compound & symmetry & case & functional & lowest optical phonon at Γ (negative if imaginary) by a learned potential [cm⁻¹] & highest phonon at Γ without the LO shift by a learned potential [cm⁻¹] & lowest phonon among the waves that double the cell (negative if imaginary) by a learned potential [cm⁻¹] & most imaginary phonon (negative, or 0 if there is none) by a learned potential [cm⁻¹] & top of the phonon spectrum by a learned potential [cm⁻¹] & mean phonon frequency by a learned potential [cm⁻¹] \\
\hline
gamma-Zn$_{3}$(PO$_{4}$)$_{2}$ & P2$_{1}$/c, #14 & element: Zn & a learned potential, harmonic, on a structure that the potential relaxed and DFT didn't & 73 & 1150 & 40 & 0 & 1212 & 467 \\
RbKZrO$_{3}$ & C2/m, #12 & - & a learned potential, harmonic, on a structure that the potential relaxed and DFT didn't & 54 & 603 & 41 & 0 & 612 & 275 \\